Computed values

Compound  Space group  System  Functional  Remark  Defect formation enthalpy ΔH_f [eV]
La3Au2Ag3  P-62m  neutral hydrogen interstitial defect, 24-site supercell, all Δμ = 0 relative to the elemental phases  AM05  doubtful: it includes the strain energy of another functional's geometry  -0.5
VMoPt4Si6  Pm  neutral V-on-Pt antisite (site 3 of 4), 24-atom cell, from the pure elements  DFT-PBEsol  -  2.1
Al6As5Sb  R3  neutral arsenic-site vacancy (site 3 of 3), 48-site supercell, all Δμ = 0 relative to the elemental phases  DFT (r2SCAN)  -  4.3
Zr2PdAu3  P4mm  neutral palladium-on-gold antisite defect (next to 5 Au and 5 Zr), 24-site supercell, all Δμ = 0 relative to the elemental phases  r2SCAN-L  doubtful: it includes the strain energy of another functional's geometry  -0.5
Zr5C4N  Immm  neutral carbon-site vacancy (site 2 of 2), 30-site supercell, all Δμ = 0 relative to the elemental phases  PET-MAD-S 1.6 (machine-learned potential)  -  1.5
Ti2Hf2MoC5  R-3m  neutral carbon-site vacancy (next to 3 Hf and 3 Mo), 40-site supercell, all Δμ = 0 relative to the elemental phases  hybrid DFT (HSE06)  doubtful: it includes the strain energy of another functional's geometry  0.0
HfTaV2Ge2  P4mm  neutral hafnium-site vacancy, 24-site supercell, all Δμ = 0 relative to the elemental phases  r2SCAN+SOC  doubtful: it includes the strain energy of another functional's geometry  3.7
Mo3Ru  Pm-3n  neutral molybdenum-on-ruthenium antisite defect, 32-site supercell, μ_Ru at the Ru-rich limit  PET-OMat-S (machine-learned potential)  -  0.3
HfZr2  P6/mmm  neutral hafnium interstitial, 36-site supercell, μ_Zr at the Zr-rich limit  MACE-MPA-0 (machine-learned potential)  -  4.0
TaNbMoAl9  Cm  neutral aluminum-site vacancy (next to 8 Al, 2 Nb and 2 Ta), 36-site supercell, all Δμ = 0 relative to the elemental phases  MS-B86bl  doubtful: it includes the strain energy of another functional's geometry  1.5
Pt2NiCu9  Cmmm  neutral nickel-on-copper antisite defect (site 2 of 4), 24-site supercell, all Δμ = 0 relative to the elemental phases  DFT (r2SCAN)  -  0.3
Ru2CuZn9  P4/mmm  neutral ruthenium-on-zinc antisite defect (site 3 of 4), 48-site supercell, all Δμ = 0 relative to the elemental phases  r2SCAN+SOC  doubtful: it includes the strain energy of another functional's geometry  1.3
La2PdSi3  Fmmm  neutral Si-on-Pd antisite, 24-atom cell, from the pure elements  SevenNet-0 (machine-learned potential)  -  1.3
MgSn4ZnO6  -  neutral zinc-on-tin antisite defect (site 2 of 4) in a sheet, 36-site supercell, all Δμ = 0 relative to the elemental phases  DFT-PBEsol  -  0.4
BiGaO3  Pnma  neutral gallium-on-bismuth antisite defect, 40-site supercell, all Δμ = 0 relative to the elemental phases  DFT-PBEsol  -  -0.4
Sc6Rh5Ge  Immm  neutral rhodium-site vacancy (site 3 of 3), 24-site supercell, all Δμ = 0 relative to the elemental phases  DFT-PBEsol  -  2.0